r2SCAN meta-GGA gives quadruple perovskite PrCu3Mn4O12 in Im-3 a formation energy per atom of -1.9 eV per atom.
derived from AMSET without the carriers' screening of phonons (r2SCAN's bands fitted to HSE06's, with spin-orbit coupling), and from the phonons' Boltzmann equation (r2SCAN+rVV10) gives defect chalcopyrite HgGa2Te4 in I-4 a peak dimensionless figure of merit for electron carriers at 300 K with the calculated phonon thermal conductivity κph of 0.171.
linear response in r2SCAN predicts that InAg2Y6 in Immm, no. 71 has an electron-phonon coupling constant of 0.51.
r2SCAN meta-GGA predicts that a (101)-oriented surface of InMg2CuS4 in I-42m, no. 121 has a specific surface energy of 0.7 J/m2.
HSEsol predicts that GaZn2AgS4 in I-42m, no. 121 has a calculated smallest valence-to-conduction band separation at the same k-point of 2.66 eV, a calculated band gap in the presence of spin-orbit coupling of 2.66 eV, a density of 4.51 g/cm³ and a formation energy with respect to competing phases of 7 meV per atom.
r2SCAN meta-GGA predicts that BaGa(BO3)F2 in P63/m has a maximum zone-center phonon frequency without the nonanalytic correction of 1286 cm⁻¹, a frequency of the most intense Raman mode in the 120–400 cm⁻¹ range of 167 cm⁻¹, a dS/dΩ of the strongest Raman line within 120–400 cm⁻¹ of 20.1 10⁻⁹ per cm and steradian, an area of the dominant Raman band in the 120–400 cm⁻¹ window normalised to the whole-spectrum area of 16 % and a combined scattering efficiency of all Raman peaks from 120 to 400 cm⁻¹ (longitudinal optical phonons omitted) of 41.0 10⁻⁹ per cm and steradian.
HSE06+D3 predicts that ErAgS2 in I41md has a density of 6.86 g/cm³ and a formation energy with respect to competing phases of 16 meV per atom.
Boltzmann equation in r2SCAN, with Zn's mass set to 24.3 gives clinopyroxene ZnSiO3 in C2/c (temperature: 300, mass of: Zn, mass: 24.3) a share of κ_lat due to interband phonon tunnelling at 300 K (r2SCAN, Boltzmann equation, mass substitution on one element) of 16.62 %, a four-phonon contribution to the total scattering rate of heat-carrying phonons at 300 K with one element's mass modified (BTE, r2SCAN) of 17.7 %, a mean free path Λ50 at which the normalized cumulative κ_lat reaches 0.5 (r²SCAN BTE, one element's mass modified, T = 300 K) of 9.2 nm, a BTE-calculated LTC along the a axis at 300 K using r2SCAN with one element assigned a different mass of 2.98 W/(m·K), a b-direction κph at 300 K from the Peierls–Boltzmann equation at the r²SCAN level, with one element assigned a different atomic mass of 2.61 W/(m·K) and a lattice thermal conductivity along the c axis at 300 K (BTE, r2SCAN, one element's mass modified) of 6.34 W/(m·K).
Meep, on r2SCAN+U with the gap of HSE06 predicts that MnGa(BO3)2 in P-1 has a wire-grid polarizer extinction ratio at 365 nm of 0.4 dB and a wire-grid transmittance T at λ = 365 nm of 95 %.
G₀W₀@r2SCAN predicts that β-MoTe2 has a τe at 2 eV (G₀W₀) of 7.6 fs, a mean free path for inelastic scattering of 2 eV electrons at the G0W0 level of 1.5 nm, a mean free path for inelastic scattering of 5 eV electrons at the G0W0 level of 1.3 nm, a τh at 2 eV (G₀W₀) of 6.3 fs and a G0W0 hole inelastic mean free path at 2 eV of 1.4 nm.
r2SCAN meta-GGA gives RhYSi in Pnma, no. 62 a line resistivity at 8 nm linewidth and 300 K (square cross-section, r2SCAN with any spin-orbit coupling correction) of 48.4 μΩ·cm, a τ_Drude(300 K) of 10.6 fs, a Ziman resistivity ρe-ph at T = 77 K (r²SCAN plus SOC correction, if any) of 8.00 μΩ·cm, a r2SCAN plasma frequency of 2.98 eV, a relative increase in electron-phonon resistivity with temperature at 300 K in r²SCAN (spin-orbit correction included, if any) of 0.368 % per K and a resistivity anisotropy ρ_max/ρ_min (r2SCAN, with any spin-orbit correction) of 2.18.
a thermal average over PBEsol's bands (fitted to HSE06's) gives ordered Mg0.25Cd0.75S in P-43m, no. 215 an electron conductivity mass m*c from the HSE06 band structure of 0.217 m0.
linear response in PBEsol gives In4Pt4Ba3 in Immm, no. 71 an electron-phonon coupling constant of 0.32.
r2SCAN meta-GGA predicts that a (100)-oriented surface of Nb2Ba3S7 in I4/mmm, no. 139 has a work function φ of 3.8 eV.
r2SCAN+rVV10 gives LiGeSbSe3 in P3m1 a bulk modulus B of 45 GPa.
HSEsol predicts that SnIn2MgAs4 in I-42m, no. 121 has a formation energy per atom of -0.4 eV per atom.
r2SCAN+DMFT at 600 K with no U on the anions and a fixed double counting, paramagnetic, from the conductivity under 0.5 eV gives Co2NdAsN in Cmcm, no. 63 a DMFT plasma frequency from the optical conductivity below 0.5 eV of 3.65 eV.
G₀W₀@r2SCAN, with spin-orbit coupling where it matters, averaged at 300 K, over all directions gives CdAg2SiS4 in Pna21, no. 33 a mean G₀W₀ electron effective mass of 0.223 m0.
AMSET without the carriers' screening of phonons (r2SCAN's bands fitted to HSE06's, with spin-orbit coupling) gives WHg2O4 in C2/c, no. 15 a μp at 900 K from AMSET of 2 cm²/(V s), an AMSET power factor S²σ at optimal hole doping at 900 K of 3.2 μW/(cm K²), a S (AMSET, p = 10¹⁹ cm⁻³, T = 900 K) of 489 μV/K, a dimensionless figure of merit at 900 K, optimized over hole concentration, for an assumed phonon thermal conductivity of 0.26, a second-best-axis μp at 900 K computed with AMSET of 1 cm²/(V s) and a hole POP scattering rate at 900 K (undoped crystal) of 766.8 per ps.
Boltzmann equation in the hybrid HSE06 predicts that Ta2BaO6 in Cmcm, no. 63 (temperature: 300) has an average lattice thermal conductivity at 300 K from the Boltzmann transport equation (HSE06) of 2.65 W/(m·K), a κL along the lowest-κ direction at 300 K (HSE06, BTE) of 1.40 W/(m·K), a ratio of largest to smallest principal lattice thermal conductivity at 300 K from the phonon Boltzmann equation at the HSE06 level of 3.59, an average phonon linewidth as a percentage of frequency at 300 K from a BTE calculation at the HSE06 level of 3.74 % and a relative coherence contribution to the lattice thermal conductivity at 300 K (BTE, HSE06) of 29.27 %.
HSE06, on the structure from r2SCAN+rVV10, of the electrons alone, at long wavelengths predicts that Ti2Si2O7 in C2/m has a birefringence of 0.074 and a refractive index (RI) of 1.844.
r2SCAN+rVV10, for the best-conducting or the mean polarisation predicts that Co2HoSi2 in I4/mmm, no. 139 (remark: above a zero of ε1 at 1.93 eV that is too damped to count) has a lowest plasmon energy (best-conducting or mean polarization) of 17.55 eV.
HSE06 hybrid DFT gives InI2 in Pnna a calculated band-gap energy of 2.8 eV.
Meep, on r2SCAN gives D019 Ti3In in P63/mmc a dense-line contrast of the mask of 95.1 % and a mask's best-focus shift between two pitches of 6.1 nm.
r2SCANh predicts that Al2GaAs3 in Cc, no. 9 has a volume of 23 A^3/atom.
r2SCAN+rVV10 gives a (101)-oriented surface of In2S3 in I41md, no. 109 (remark: may be polar) a specific surface energy of 0.6 J/m2.
Boltzmann equation in r2SCAN+rVV10 predicts that AgIn2AsTe2 in I-4m2 has a wave-like tunneling fraction of the lattice thermal conductivity at 300 K from the Boltzmann transport equation with r2SCAN of 4.21 %, a ratio of κL in the most conductive direction to that in the least conductive at 300 K (Boltzmann transport, r²SCAN) of 1.80, a lattice thermal conductivity along the least conductive direction at 300 K (BTE, r2SCAN) of 1.28 W/(m·K), a ⟨Γ/ω⟩ (phonon BTE, r2SCAN, 300 K) of 4.75 % and a direction-averaged lattice contribution to the thermal conductivity at 300 K from Boltzmann transport theory at the r2SCAN level of 1.97 W/(m·K).
strained cells' stresses (r2SCAN+rVV10) predicts that InBiS3 in Pnma, no. 62 (temperature: 600, bands: hse06, carriers: electrons, doping: 19) has a longitudinal elastic constant supplied to AMSET of 71 GPa.
r2SCAN meta-GGA predicts that InVTi2 in Cmcm, no. 63 has a density of 6.16 g/cm³, a formation energy with respect to competing phases of 22 meV per atom, a cohesive energy per atom of 4.28 eV per atom and a DOS(EF) of 0.35 per eV per atom.
r2SCAN meta-GGA gives a (11-20)-oriented surface of RuSr4O6 in R-3c, no. 167 a specific surface energy of 0.9 J/m2.
DFT (PBEsol) gives orthorhombic InS in Pnnm (temperature: 300) a lattice thermal conductivity κl parallel to c at T = 300 K from Boltzmann transport calculations with the PBEsol functional of 6.38 W/(m·K).
r2SCAN+rVV10 gives K2Sb4S7 in C2/c, no. 15 a lowest zone-centre optical mode frequency of 30 cm⁻¹, a max. Gamma-point phonon frequency (incl. LO/TO splitting) of 352 cm⁻¹ and an average frequency ω_avg of the polar lattice vibrations of 74 cm⁻¹.